Calculations on Ba2CuZn (R3m) with SevenNet-l3i5 (machine-learned potential) yield a min. optical phonon freq. at Γ (imag. as negative) of 41.80 cm⁻¹. With hybrid DFT (HSE06), we obtain for Mn₃Nb₂Sc (P4/mmm, No. 123) (remark: doubtful: the run may have ended in a false, metastable or unconverged electronic or spin state) a min. optical phonon freq. at Γ (imag. as negative) of 105.0 cm⁻¹. With DFT (PBEsol), we obtain for Mo₃O₁₂W (Cm, No. 8) (+2.4% biaxial strain in the (001) plane) a min. optical phonon freq. at Γ (imag. as negative) of 50.98 cm⁻¹, a mean clamped-ion dielectric constant of 5.696 and a mean long-wavelength refractive index of 2.387. In experiments on GaN (wurtzite, P63mc) at ambient pressure, the electronic permittivity is 5.2 (averaged over three Cartesian directions) and the refractive index is 2.35 (at 1000 nm). Calculations on gallium nitride (GaN) (R3m, No. 160) (at 5 GPa) with DFT (PBEsol) yield a min. optical phonon freq. at Γ (imag. as negative) of 86.48 cm⁻¹, a mean clamped-ion dielectric constant of 5.837, a mean long-wavelength refractive index of 2.416 and a refractive index difference ne − no of 0.017. With DFT (r2SCAN), we obtain for MoPd₃ (R3̄m, No. 166) (+4.5% shear strain between [1-100] and [11-20]) a min. optical phonon freq. at Γ (imag. as negative) of 66.17 cm⁻¹. With PET-OMat-S+D3(BJ) (machine-learned potential), we obtain for 3R-molybdenum disulfide (R3m, No. 160) a min. optical phonon freq. at Γ (imag. as negative) of 284.6 cm⁻¹. With rVV10, we obtain for TiPtS2Se2 (P-3m1) (at 1.5 GPa) a min. optical phonon freq. at Γ (imag. as negative) of 39.32 cm⁻¹. Calculations on O₄Sn₃Zn (Amm2, No. 38) (-1% biaxial strain in the (001) plane) with MACE-MPA-0+D3(BJ) (machine-learned potential) yield a min. optical phonon freq. at Γ (imag. as negative) of 52.39 cm⁻¹. With hybrid DFT (HSE06), we obtain for Y2Ga (I4/mmm) a min. optical phonon freq. at Γ (imag. as negative) of 101.8 cm⁻¹. With DFT (r2SCAN), we obtain for AlSb₂Tl (I4̄2d, No. 122) (on the lattice of AlTlBi2) a min. optical phonon freq. at Γ (imag. as negative) of 37.59 cm⁻¹. Calculations on SeSn₂ (P6₃/mmc, No. 194) with BEEF-vdW yield a min. optical phonon freq. at Γ (imag. as negative) of -79.78 cm⁻¹. Calculations on AuIn₂Ni (P4/mmm, No. 123) (at 10 GPa) with DFT (r2SCAN) yield a min. optical phonon freq. at Γ (imag. as negative) of 63.07 cm⁻¹. Calculations on PdPtAgGa (I4/mmm) (+1% biaxial strain in the (001) plane) with DFT (r2SCAN) yield a min. optical phonon freq. at Γ (imag. as negative) of 77.68 cm⁻¹. With PET-MAD-S 1.6 (machine-learned potential), we obtain for AlAs₃Ga₃Sb (Amm2, No. 38) a min. optical phonon freq. at Γ (imag. as negative) of 55.76 cm⁻¹, a direction-averaged lattice contribution to the thermal conductivity at 300 K of 25.54 W m⁻¹ K⁻¹ and an isotopically pure lattice thermal conductivity κ_pure at 300 K, averaged over x, y and z of 26.02 W m⁻¹ K⁻¹. Calculations on famatinite Cu3SbS4 (I-42m) (+2.4% biaxial strain in the (100) plane) with optB88-vdW yield a min. optical phonon freq. at Γ (imag. as negative) of 64.93 cm⁻¹. With PET-MAD-S 1.6+D3(BJ) (machine-learned potential), we obtain for BaLuO2Cl (P4mm) a min. optical phonon freq. at Γ (imag. as negative) of 105.8 cm⁻¹, a direction-averaged lattice contribution to the thermal conductivity at 300 K of 7.974 W m⁻¹ K⁻¹, a phonon thermal conductivity κph in the plane normal to c at 300 K of 10.89 W m⁻¹ K⁻¹, a lattice thermal conductivity parallel to c (300 K) of 2.147 W m⁻¹ K⁻¹ and an isotopically pure lattice thermal conductivity κ_pure at 300 K, averaged over x, y and z of 8.004 W m⁻¹ K⁻¹.